Crystal & Space group & System & Theory & Formation energy [eV per atom] \\
\hline
CFeW & Pnma, No. 62 & - & DFT (r2SCAN) & 0.2 \\
IrLuO4 & P2_1/c, No. 14 & - & DFT (r2SCAN) & -2.1 \\
AlB24Ga5Mo12Ta6 & P-62m, No. 189 & - & DFT (r2SCAN) & -0.5 \\
LiCo2Rh & P4mm & - & DFT (r2SCAN) & 0.1 \\
CrHfSn2 & Pmma, No. 51 & spin polarization neglected & DFT (r2SCAN) & 0.5 \\
Fe3Al2 & I4 & - & DFT-PBEsol & -0.2 \\
AcIrP & P2_13, No. 198 & - & DFT (r2SCAN) & -1.3 \\
LaN5Sr3W & P2_1/c, No. 14 & - & DFT (r2SCAN) & -1.2 \\
Ca4Ge5O24Sr4Ti3 & P1, No. 1 & - & DFT (r2SCAN) & -2.8 \\
AsRh4Sb3 & Pm, No. 6 & - & DFT (r2SCAN) & -0.5 \\
F9Fe2Mn & C2/c, No. 15 & - & r²SCAN+U & -2.7 \\
Cm2AgAl & Fm-3m, No. 225 & - & DFT (r2SCAN) & -0.2 \\